First-principles data

[phonons alone in r²SCAN, at 300 K] CaNbB4 (P6/mmm): electron mean free path λ at room temperature (r2SCAN) = 7.4 nm
[DFT (r2SCAN)] Li2PtO3 (C2/m, monoclinic): volumetric mass density = 7.67 g/cm3, ΔE vs. competing phases = -78 meV/atom, cohesive energy = 4.39 eV/atom
[r²SCAN+rVV10] Mg(BF4)F (Cmc2_1, orthorhombic): magnetization M = 0.0 μB/atom
[hybrid DFT (HSE06)] Ag2Cd5In4Se12 (I-4, tetragonal): calculated band gap Eg = 1.3 eV
[DFT (r2SCAN)] NbNiSn (P63/mmc): formation energy = -0.2 eV/atom
[r²SCAN+rVV10] K4MgI6 (Im-3m): cell volume per atom = 44 Å³ per atom
[r²SCAN+rVV10] AlSBr (Pnma, orthorhombic): maximum zone-center phonon frequency without the nonanalytic correction = 514 cm⁻¹, Raman shift of the strongest line from 120 to 400 cm⁻¹ = 217 cm⁻¹, absolute Raman efficiency of the dominant line in the 120–400 cm⁻¹ window = 354.8 10⁻⁹ per cm and steradian, total Raman efficiency S_tot in the 120–400 cm⁻¹ window without LO lines = 477.2 10⁻⁹ per cm and steradian, Raman area ratio A_peak/A_total (strongest peak within 120–400 cm⁻¹ over full spectrum) = 45 %
[PBEsol, from the optical spectrum] MgPtGa (F-43m, cubic), wavelength: 633, thickness: 10: ωp,intra = 7.21 eV
[r²SCAN+rVV10] TaO2(ClO2) (C2/m): frequency of the lowest-lying optical mode = -33 cm⁻¹, highest Γ-point phonon frequency including LO–TO splitting = 998 cm⁻¹
[hybrid DFT (HSE06)] δ-AlO(OH) (Pmn2_1, orthorhombic): static εr = 9
[r²SCAN+rVV10, for the best-conducting or the mean polarisation] BaPd2P4 (I4/mmm, tetragonal): energy of the first plasmon for the polarisation of highest conductivity or averaged over polarisations = 14.14 eV
[DFT (r2SCAN)] Heusler ScPt2Al: flat-surface solar absorptance = 31 %, plasmonic figure of merit −ε′/ε″ at 633 nm = 2.06, reflectance (633 nm) = 77 %, visible light transmission (VLT) at 10 nm film thickness = 60 %, ΔR between polarizations at 633 nm = 0 points, middle principal plasma frequency normalised by the highest = 1
[r²SCAN+rVV10] Rb2C6H (P-3m1, trigonal): minimum plasma energy over polarizations = 0.47 eV, flat-surface solar absorptance = 50 %, plasmonic figure of merit −ε′/ε″ at 1064 nm = 4.68, reflectance (1064 nm) = 65 %, visible light transmission (VLT) at 10 nm film thickness = 97 %, ΔR between polarizations at 1064 nm = 85 points
[DFT (r2SCAN)] Zr2N2Se (P6_3/mmc, hexagonal): r2SCAN electronic dielectric constant = 9.34
[PET-OMat] Pa (Fm-3m, cubic): isochore slope dP/dT at room temperature computed with a machine-learned force field = 1.80 MPa/K
[DFT-PBEsol] CaBeGa (P-6m2): cell volume per atom = 19 Å³ per atom
[perturbation theory for the dielectric response (r²SCAN)] Ga4SnTeSe3 (Pnma, orthorhombic): clamped-ion dielectric constant ε∞ for polaron modeling = 8.81
[hybrid DFT (HSE06)] Na4O(O2) (P2/m, monoclinic): calculated minimum direct band gap = 3.22 eV
[DFT (r2SCAN)] LiMgB (Pnma, orthorhombic): magnetization M = 0.0 μB/atom
[G₀W₀@r²SCAN (with r²SCAN's spin-orbit coupling added)] BiCdO2I (Cmcm): calculated spin-orbit-corrected G0W0 minimum direct gap = 2.70 eV, calculated Eg,dir − Eg (G0W0+SOC) = 0.00 eV
[r²SCAN+rVV10 with independent particles and r²SCAN+rVV10's gap] Na5MgSnSb (Pmmn, orthorhombic): ε∞ (IPA) = 11.74, spread of the absorption onset energy E_onset between polarisations = 0.54 eV
[r²SCAN+rVV10] SnClF (P2_12_12_1, orthorhombic): volumetric mass density = 4.55 g/cm3, cohesive energy = 3.73 eV/atom
[r²SCAN+rVV10] InGe2SbTe5 (P3m1, trigonal): formation energy = -0.1 eV/atom
[DFT (r2SCAN)] Ni4P5S3 (R3, rhombohedral): maximum local magnetic moment = 0.55 Bohr magnetons, saturation magnetization = 0.11 T, absolute spin polarisation at the Fermi level = 31 %, energy of the lowest non-ferromagnetic order relative to the ferromagnetic state = 7 meV per magnetic atom